DFT (r2SCAN) gives a surface vacancy in fcc Cu(100) (ideal cut) (remark: this method missed its lab check on pure metals' adatoms) a migration energy of 0.49 eV and an activation energy of diffusion, formation plus migration of 1.08 eV.

scalar-relativistic r2SCAN predicts that an isolated neutral B–Ca atom pair (lowest electronic state found) has an ε<sub>HOMO</sub>(R = 0.35 Å) of -3.69 eV, an ε<sub>HOMO</sub>(R = 0.4 Å) of -3.75 eV, an ε<sub>HOMO</sub>(R = 0.45 Å) of -4.01 eV, an ε<sub>HOMO</sub>(R = 0.5 Å) of -4.69 eV, an ε<sub>HOMO</sub>(R = 0.6 Å) of -5.15 eV and an ε<sub>HOMO</sub>(R = 0.7 Å) of -4.19 eV.

binary-encounter-Bethe (BEB) theory on Hartree-Fock orbitals with an ωB97M-V threshold gives gaseous GeH2(NH2) (name: amidodihydridogermanium) (remark: not checked against measurements) a total electron-impact ionization cross section at 50 eV of 6.83 Å², a total electron-impact ionization cross section at 70 eV of 6.98 Å², a total electron-impact ionization cross section at 100 eV of 6.59 Å², a total electron-impact ionization cross section at 200 eV of 5.01 Å², a total electron-impact ionization cross section at 500 eV of 2.84 Å² and a total electron-impact ionization cross section at 1000 eV of 1.70 Å².

RPBE//r2SCAN+rVV10 predicts that the reaction H* + H* → H2(g) (recombinative desorption) at the two atoms of the upper terrace's last dimer (Si-H and Si-H) on rebonded SB-stepped Si(001)-2×1 surface (otherwise bare) (4.73 nm² cell) (remark: not checked against measurements; other bonds change too; the steps were kept buckled, though a level form with spins is lower in some methods) has an energy change of reaction, final state = separated products of 1.62 eV and a desorption energy of the gaseous product of -0.01 eV.

rev-vdW-DF2 gives cyclo[CH<sub>2</sub>CH<sub>2</sub>CH<sub>2</sub>CHCH]* → cyclo[CH<sub>2</sub>CH<sub>2</sub>CHCHCH]* + H* on the Si-terminated (110) surface of Mo<sub>3</sub>Si a breaking C-H bond distance at the TS of 1.71 angstrom, a ν<sub>imag</sub> of the transition state (magnitude, slab frozen) of 712 cm^-1, a q<sub>ads</sub>(TS), net Bader charge of -0.90 e and a zero-point energy contribution to the forward activation barrier of -0.17 eV.

HSE06 on r2SCAN+rVV10 geometries predicts that a free-standing (100) film of 3 cation layers cut from β (C2/m) Ga2O3 (indexed on a 12.2 × 3.0 × 5.8 Å cell, bare) (remark: not checked against measurements; the k-mesh can miss a band edge) has an electron affinity χ referenced to the bulk CBM on the side with the higher vacuum level of 6.11 eV and a bulk-based EA of the surface with the lower E<sub>vac</sub> of 3.91 eV.

rev-vdW-DF2 predicts that an adlayer of Me-amd on Ni-terminated δ-Ni2Si(100) (axes b < a < c) (1.05 nm² cell, Me-amd: N,N'-dimethylacetamidinate) (remark: not checked against measurements) has a ΔE<sub>f</sub> per adsorbate at θ = 1.0 nm⁻² (ref. CH<sub>4</sub>(g), NH<sub>3</sub>(g), H<sub>2</sub>(g)) of 2.91 eV, a ΔE<sub>f</sub> per adsorbate at θ = 1.9 nm⁻² (ref. CH<sub>4</sub>(g), NH<sub>3</sub>(g), H<sub>2</sub>(g)) of 2.89 eV, a ΔE<sub>f</sub> per adsorbate at θ = 2.9 nm⁻² (ref. CH<sub>4</sub>(g), NH<sub>3</sub>(g), H<sub>2</sub>(g)) of 2.88 eV and a ΔE<sub>f</sub> per adsorbate at θ = 3.8 nm⁻² (ref. CH<sub>4</sub>(g), NH<sub>3</sub>(g), H<sub>2</sub>(g)) of 3.08 eV.

transition-state theory on optB88-vdW//r2SCAN+rVV10 gives MoOCl4 adsorbed on a full inhibitor layer of aniline (bound by aniline → C6H6N* + ½ H2; 2.0 per nm²) on clean W(110) (1.48 nm² cell) (remark: not checked against measurements; with estimated vibrations) an Arrhenius E<sub>des</sub> for intact molecular desorption at 400 °C of 5.01 eV, a log10 of the rate constant for non-dissociative desorption in s⁻¹ at 250 °C of -30.3, a log10 of the rate constant for non-dissociative desorption in s⁻¹ at 400 °C of -19.5 and a log10 of the rate constant for non-dissociative desorption in s⁻¹ at 550 °C of -12.7.

r2SCAN ΔSCF on r2SCAN+rVV10 geometries gives a Cl atom (bonded to Ti of the surface; one of 2 alike) of the adsorbed product of the step HfCl3* → HfCl2* + Cl* (earlier: HfCl4 dissociates at its bond to Cl) on bare anatase TiO2(101) (coverage 0.86 per nm²) (remark: not checked against measurements; the product may have lower forms) a Cl 2p3/2 binding energy minus that of Cl bonded to Hf in gaseous HfCl<sub>4</sub> of -3.07 eV, an initial-state Cl 2p3/2 chemical shift referenced to Hf-bonded Cl in the free HfCl<sub>4</sub> molecule of -1.31 eV and a final-state relaxation contribution to the Cl 2p3/2 chemical shift from chlorine bonded to hafnium in the free HfCl<sub>4</sub> molecule of -1.76 eV.

rev-vdW-DF2 predicts that the (111) face of molybdenum with one copper atom incorporated substitutionally in its first atomic layer has a perpendicular height of copper measured from the outermost atoms of the clean surface of 0.03 angstrom, a distance of Cu from the ideal lattice position of 0.03 angstrom, a closest copper–molybdenum contact distance of 2.48 angstrom, a net charge on copper (Bader partitioning) of -0.33 e and a maximum host-atom displacement Δr<sub>max</sub> of 0.07 angstrom.

DFT (r2SCAN) predicts that an In atom (with a share of the trapped electrons; neighbours O at 2.11, 2.18 and 2.23 Å; nearest metal In at 2.80 Å; 3.6 Å from the defect) at interstitial H (charge -1; as a hydroxyl; nearest metals Ga at 2.3 Å, Ga at 2.8 Å, In at 3.3 Å, In at 3.3 Å and In at 3.6 Å) in InGaZnO<sub>4</sub> (amorphous, quench rate = 270 K/ps) (remark: not checked against measurements; a learned potential made the glass; metals trap two of the electrons, and in HSE06 such forms are almost never as stable as charge +1; without the cell's charged background, about 0.2 eV higher per unit of positive charge; with the core hole its sign may differ) has an initial-state In 1s binding energy relative to the average for indium in the defect-free film of 0.00 eV and an In 1s binding energy shift without final-state effects, relative to the same atom in the absence of the defect of -0.20 eV.

unimolecular rate theory on ωB97M-V//PBE0-D3(BJ) gives gaseous CH3NHCHCH2 (10 Pa in 100 Pa of N2) (remark: this method missed its lab check on main-group rates; faster routes may be missing) a decadic logarithm of the maximum total rate coefficient for single-step unimolecular decomposition in s⁻¹ at 100 °C of -23.8, a decadic logarithm of the maximum total rate coefficient for single-step unimolecular decomposition in s⁻¹ at 200 °C of -14.9, a decadic logarithm of the maximum total rate coefficient for single-step unimolecular decomposition in s⁻¹ at 300 °C of -9.2, a decadic logarithm of the maximum total rate coefficient for single-step unimolecular decomposition in s⁻¹ at 400 °C of -5.2 and a lower-limit temperature for total one-step unimolecular decomposition at 0.01 s⁻¹ of 515 °C.

rev-vdW-DF2//r2SCAN+rVV10 gives the etch step (*Ge)2(*GeH)GeH + MeOH(g) → (*Ge)2(*GeH)Ge(OCH3) + H2(g) (MeOH replacing H) on germanium (100) surface in the 2×1 reconstruction with one hydrogen atom at each end of every dimer (1.28 nm² cell) (remark: not checked against measurements) a reactant adsorption energy (negative if bound) of -0.29 eV, a reaction energy from separated reactants to separated products of -0.24 eV, an energy of reaction from infinitely separated reactants to surface-bound products prior to desorption of -0.31 eV and a desorption energy of the gas-phase product of 0.07 eV.

rev-vdW-DF2//r2SCAN+rVV10 predicts that a rearranged form of bare C54-TiSi2(001), after adsorbing 3.8 H per nm² (1.57 nm² cell) has a φ of 4.40 eV and a work function shift with respect to the unmodified surface of -0.18 eV.

rev-vdW-DF2 gives BN/IrSi(011), Si-terminated, axes b < a < c a nearest-neighbour B_ads–Ir_surf distance of 2.01 angstrom, a nearest-neighbour N_ads–Si_surf distance of 1.75 angstrom and a B–N bond distance in the adsorbate of 1.34 angstrom.

HSE06 on r2SCAN geometries gives an O atom (bonded to 1 In and 3 Zn at 1.88 to 2.09 Å) in amorphous In-Zn oxide (In:Zn = 1:2) (defect-free, quenched sample 2) (remark: such values missed their lab check; a learned potential made the glass) a ¹⁷O quadrupole coupling constant (C_Q) of 2.38 MHz.

ωB97M(2)//PBE0-D3(BJ) gives the gas-phase reaction Ge(vinyl)4 → GeH(vinyl)3 + C2H2 (remark: not checked against measurements; a lower saddle may have been missed) an enthalpy of activation, ΔH‡, at T = 298 K for one step of 370.0 kJ mol⁻¹.

DFT (PBEsol) predicts that P21/c HfO<sub>2</sub> with 3.12% of the cations replaced by Ba, charge-balanced by O vacancies at 1.56% site concentration (clamped to the polar phase's (001) plane at -3% biaxial strain, in its own lowest orientation, one quasi-random Hf31BaO63 cell) (remark: not checked against measurements) has a tr(ε^S)/3 (static, relative) of 17.5, a static permittivity normal to the film at fixed strain, with its long axis along the film's normal and its twofold axis in the film's plane of 15.5, a mean optical dielectric constant of 5.01, a smallest principal value of ε<sub>r</sub>^S (static) of 14.9, a second-largest principal static permittivity at constant strain of 18.4 and an ε<sub>max</sub>^S (static, largest principal value) of 19.1.

a collision-limit estimate on ωB97M(2)//PBE0-D3(BJ) predicts that the gas-phase reaction ZrF → Zr + F (remark: not checked against measurements; a ground state's spin is unsure; spin-orbit coupling is treated only roughly) has a maximum possible log10 k∞ at 200 °C, k∞ in s⁻¹ of -52.7, a maximum possible log10 k∞ at 300 °C, k∞ in s⁻¹ of -40.8 and a maximum possible log10 k∞ at 400 °C, k∞ in s⁻¹ of -32.5.

RPBE ΔSCF on r2SCAN+rVV10 geometries predicts that a Cl atom (bonded to 3 Ru of the surface) of the adsorbed product of the step HfCl4 → HfCl3* + Cl* on clean Ru(0001) (coverage 0.99 per nm²) (remark: not checked against measurements; the product may have lower forms) has a Cl 2p3/2 CLS vs. Hf-bonded Cl in gas-phase HfCl<sub>4</sub> (WF of the adsorbate-free surface added) of -2.24 eV.

B3LYP-D4/C-PCM gives the third transition state in the aqueous cleavage of the Si-O bond of SiF3-OSiH3 (a cluster model of SiO2) by water (helped by H3PO4) (3 further explicit waters, etchant at 1 mol/L, associative path; at this point: H transfer) a length of the Si–O bond to the leaving group of 1.824 angstrom and a magnitude of the imaginary vibrational frequency of 562 cm^-1.

r2SCAN with HSE06 band edges gives substitutional gadolinium on the zirconium site in baddeleyite (ZrO<sub>2</sub>) (with the pure elements as reservoirs) (remark: the guest's 4f shell is frozen; not checked against measurements) a defect formation energy at mid-gap of 1.32 eV and a favoured charge state with the Fermi energy at the middle of the band gap of -1 e.

rev-vdW-DF2 gives Cl in place of one Ta atom 4.6 Å below the Ta(110) surface (Cl relaxes off the site) a perpendicular height of chlorine measured from the outermost atoms of the clean surface of -5.16 angstrom, a distance of Cl from the ideal lattice position of 0.82 angstrom, a closest chlorine–tantalum contact distance of 2.53 angstrom, a net charge on chlorine (Bader partitioning) of -0.90 e and a maximum host-atom displacement Δr<sub>max</sub> of 0.09 angstrom.

HSE06//r2SCAN+rVV10 gives the reaction Cl(g) → Cl(surface) on Cl-adsorbed β-Si<sub>3</sub>N<sub>4</sub>(10-10) (13.6 atoms/nm² added to the pristine surface) (1.32 nm² cell) (remark: not checked against measurements; a rebuilt layer, which a real surface needn't reach) a mean ΔE<sub>rxn</sub> from zero up to this coverage of -2.06 eV.